Q: What does PBE give for Dy2LaCo13Si2 in P6/mmm?
A: The V/N is 14 Å3/atom.